Computed values

beta-Ga2O3, C substitutional on Ga, Ga_tet site, net charge +1, C off-site in the optimized geometry, defect conc. 1E20/cm³, excluding free-carrier scattering, mean over directions
functional: HSE06 (partly with r2SCAN force constants) + T-matrix and Boltzmann transport
remark: the same calculation in r2SCAN missed its lab check on dopants that give free carriers
lattice thermal conductivity κL at 300 K in the mass-only approximation for defect scattering: 15.6 W/(m K)

3C-SiC [F-43m], interstitial B, charge +1, no free-carrier scattering, 1e20 defects/cm³
functional: PBEsol (partly with r2SCAN force constants) + T-matrix and Boltzmann transport
remark: the same calculation in r2SCAN missed its lab check on dopants that give free carriers; the defect's scattering is probably a little low; may not be converged in the phonon mesh; from a small supercell, whose images affect the defect strongly
κ_lat at 300 K with defect-induced IFC changes alone (defect mass set to zero): 301 W/(m K)

diamond cubic Si [Fd-3m], Al interstitial, q = +1, without phonon-carrier scattering
functional: PBEsol (partly with r2SCAN force constants) + T-matrix and Boltzmann transport
remark: the same calculation in r2SCAN missed its lab check on dopants that give free carriers; from a small supercell, whose images affect the defect strongly
κL at 300 K with 1 × 10¹⁷ defects/cm³: 131 W/(m K)
phononic thermal conductivity at 300 K with 1 × 10¹⁸ defects per cubic centimeter: 130 W/(m K)
lattice thermal conductivity κl (300 K, 1e19 defects/cm³): 122 W/(m K)
lattice thermal conductivity at 300 K for a defect concentration of 1 × 10²⁰ cm⁻³: 88.4 W/(m K)
phononic thermal conductivity at 300 K with 1 × 10²¹ defects per cubic centimetre: 43.8 W/(m K)

C [Fd-3m], N interstitial, q = -1, defect density 1×10²⁰ cm⁻³, without phonon-carrier scattering
functional: r2SCAN + T-matrix and Boltzmann transport
remark: this method missed its lab check on dopants that give free carriers
lattice thermal conductivity (T = 300 K, boundary mean free path Λb = 20 nm): 64.2 W/(m K)
lattice thermal conductivity (T = 300 K, boundary mean free path Λb = 100 nm): 183 W/(m K)
lattice thermal conductivity (T = 300 K, boundary mean free path Λb = 1000 nm): 414 W/(m K)

zinc-blende InAs [F-43m], Mg on In's site, charge -1, no free-carrier scattering, 1e20 defects/cm³
functional: r2SCAN + T-matrix and Boltzmann transport
remark: this method missed its lab check on dopants that give free carriers; the defect's scattering is probably a little low; the change in the bonds probably reaches beyond the atoms calculated; the host's gap nearly or wholly closes in this functional
phonon thermal conductivity at 300 K with defect-induced force-constant changes but no mass difference: 20.2 W/(m K)

c-BN, C substitutional on N, q = -1, defect density 1×10²⁰ cm⁻³, without phonon-carrier scattering
functional: HSE06 (partly with r2SCAN force constants) + T-matrix and Boltzmann transport
remark: the same calculation in r2SCAN missed its lab check on dopants that give free carriers; the defect's scattering is probably a little low
phonon thermal conductivity at 300 K with defect-induced force-constant changes but no mass difference: 885 W/(m K)

wurtzite GaN [P6_3mc], Mn substitutional on Ga, q = -1, S = 5/2, n_def = 1×10²⁰ cm⁻³, without phonon–carrier scattering, orientational average
functional: PBEsol (partly with r2SCAN force constants) + T-matrix and Boltzmann transport
remark: the same calculation in r2SCAN missed its lab check on dopants that give free carriers; leaves out scattering by the defect's spin or reorientation
lattice thermal conductivity κL at 300 K in the mass-only approximation for defect scattering: 206 W/(m K)

zinc-blende GaP, N substitutional on P, uncharged
functional: PBEsol (partly with r2SCAN force constants) + T-matrix and Boltzmann transport
remark: the same calculation in r2SCAN missed its lab check
κL at 300 K with 1 × 10¹⁷ defects/cm³: 96.9 W/(m K)
phononic thermal conductivity at 300 K with 1 × 10¹⁸ defects per cubic centimeter: 96.4 W/(m K)
lattice thermal conductivity κl (300 K, 1e19 defects/cm³): 92.4 W/(m K)
lattice thermal conductivity at 300 K for a defect concentration of 1 × 10²⁰ cm⁻³: 70.3 W/(m K)
phononic thermal conductivity at 300 K with 1 × 10²¹ defects per cubic centimetre: 35.2 W/(m K)